## ordered Sn$_{0.25}$Ge$_{0.375}$Si$_{0.375}$ [P1], substitutional gallium impurity at the silicon site (GaSi) (site 4 of 6), 1/12 substitution
PBE results
remark: doubtful: it includes the strain energy of another functional's geometry
ΔE$_{sub}$: -0.14 eV

## MgZnSnGeO6 [R3], Al substituting for Zn, 1 in 4
AM05 results
remark: doubtful: it includes the strain energy of another functional's geometry
ΔE$_{sub}$: -1.79 eV

## PtSeTe [P3m1], substitutional phosphorus impurity at the tellurium site (PTe), 1/9 substitution
PET-OMat-S (machine-learned potential) results
ΔE$_{sub}$: 0.42 eV

## NaLiNb2O6 [R3], Hg substituting for Na, 1 in 4
PBEsol results
ΔE$_{sub}$: 4.59 eV

## Ti$_5$Pd$_3$Si$_8$ [Pm], substitutional gold impurity at the palladium site (AuPd) (site 1 of 3), 1/6 substitution
PET-OMat-S+D3(BJ) (machine-learned potential) results
ΔE$_{sub}$: 1.48 eV

## γ-InSe, substitutional tin impurity at the indium site (SnIn) (site 1 of 2), 1/14 substitution
LDA results
remark: doubtful: it includes the strain energy of another functional's geometry
ΔE$_{sub}$: 0.89 eV

## ScCuSi [P31m], substitutional titanium impurity at the scandium site (TiSc), 1/9 substitution
r2SCAN+D3(BJ)-ATM results
remark: doubtful: it includes the strain energy of another functional's geometry
ΔE$_{sub}$: 0.60 eV

## TiSiC2 [P3m1], P substituting for C (site 2 of 8), 1 in 24
PBEsol results
ΔE$_{sub}$: 0.00 eV

## GaS [R-3m], substitutional zinc impurity at the gallium site (ZnGa), +2.4% (0001) epitaxial strain, dopant fraction 1/14
PBE+D3(BJ) results
ΔE$_{sub}$: 0.67 eV

## ordered In$_{0.5}$Ga$_{0.5}$P [R3m], substitutional cadmium impurity at the indium site (CdIn) (site 1 of 2), 1/8 substitution
PW91 results
remark: doubtful: it includes the strain energy of another functional's geometry
ΔE$_{sub}$: 0.85 eV

## TaMoS$_2$Se$_2$ [P-6m2], substitutional chlorine impurity at the sulfur site (ClS), 1/8 substitution
PET-MAD-S 1.6 (machine-learned potential) results
remark: doubtful: it includes the strain energy of another functional's geometry
ΔE$_{sub}$: -0.50 eV

## TiN [P6$_3$/mmc], substitutional chlorine impurity at the nitrogen site (ClN), 1/18 substitution
SevenNet-l3i5 (machine-learned potential) results
ΔE$_{sub}$: 2.56 eV

## Ta$_2$O$_5$ [Cmmm], substitutional chlorine impurity at the oxygen site (ClO) (site 3 of 3), 1/20 substitution
MACE-MPA-0 (machine-learned potential) results
ΔE$_{sub}$: 2.74 eV

## θ-Al$_2$Cu [I4/mcm], substitutional silver impurity at the copper site (AgCu), 1/8 substitution
AM05 results
remark: doubtful: it includes the strain energy of another functional's geometry
ΔE$_{sub}$: 0.77 eV

## TlGaTeSe [Ama2], P substituting for Se (site 2 of 2), 1 in 8
r2SCAN results
ΔE$_{sub}$: 2.10 eV

## Re$_3$N [Amm2], substitutional niobium impurity at the rhenium site (NbRe) (12-fold site), +3% (11-20) epitaxial strain, dopant fraction 1/24
PET-OMat-S (machine-learned potential) results
ΔE$_{sub}$: 0.44 eV

## GeSi7 [Pm], P substituting for Si (site 7 of 7), 1 in 28
PBE results
ΔE$_{sub}$: 0.27 eV

## β-Ge3N4 [P63/m], Si substituting for Ge, 1 in 12
PET-OMat-S+D3(BJ) (machine-learned potential) results
ΔE$_{sub}$: -2.43 eV

## ordered In$_{0.25}$Ga$_{0.75}$N [P3m1], substitutional silicon impurity at the gallium site (SiGa) (site 1 of 3), 1/12 substitution
r2SCAN results
remark: doubtful: it includes the strain energy of another functional's geometry
ΔE$_{sub}$: -0.20 eV

## AlB2-type HfB$_2$, substitutional aluminum impurity at the boron site (AlB), +1.6% (0001) epitaxial strain, dopant fraction 1/16
MACE-MPA-0 (machine-learned potential) results
ΔE$_{sub}$: 3.66 eV

## B20 RuSi, substitutional germanium impurity at the silicon site (GeSi), 1/16 substitution
revTPSS results
remark: doubtful: it includes the strain energy of another functional's geometry
ΔE$_{sub}$: 0.78 eV

## MgZn2O3 [P3m1], Li substituting for Mg (site 1 of 2), 1 in 6
MACE-MPA-0+D3(BJ) (machine-learned potential) results
ΔE$_{sub}$: 2.34 eV

## SnGe3Si8 [P3m1], B substituting for Si (site 4 of 8), 1 in 24
PBE results
ΔE$_{sub}$: 0.70 eV

## galaxite (MnAl$_2$O$_4$), substitutional bismuth impurity at the manganese site (BiMn), 1/8 substitution
AM05 results
remark: doubtful: it includes the strain energy of another functional's geometry
ΔE$_{sub}$: 4.56 eV

## Ac3In [P63/mmc], Hf substituting for Ac, 1 in 18
PBEsol results
ΔE$_{sub}$: 1.28 eV

## B3N2P [P3m1], C substituting for N (site 2 of 2), 1 in 8
revTPSS results
remark: doubtful: it includes the strain energy of another functional's geometry
ΔE$_{sub}$: 0.59 eV

## Na$_3$AgIn$_2$ [Fd-3m], substitutional gold impurity at the silver site (AuAg), 1/4 substitution
PBEsol results
ΔE$_{sub}$: -0.57 eV

## Ti2NCl [P-6m2], O substituting for N, 1 in 9
PBE results
ΔE$_{sub}$: -1.67 eV

## hexagonal Sn2RbAsBr2 [P-6m2, #187], Cl_Br, 1-in-8 replacement
PET-OMat-S (machine-learned potential) results
ΔE$_{sub}$: -0.43 eV

## Ru$_3$RhAl$_4$ [Im-3m], substitutional platinum impurity at the rhodium site (PtRh), 1/4 substitution
LDA results
ΔE$_{sub}$: -0.35 eV

## InGa2N3 [P63mc], Sn substituting for Ga (site 2 of 2), 1 in 12
SevenNet-l3i5+D3(BJ) (machine-learned potential) results
ΔE$_{sub}$: 1.42 eV

## Nb2AlC MAX phase [P63/mmc], Cd substituting for Al, under -0.75% of biaxial strain in the (0001) plane (on the ordered crystal's own axes), 1 in 8
LDA results
remark: doubtful: it includes the strain energy of another functional's geometry
ΔE$_{sub}$: 1.01 eV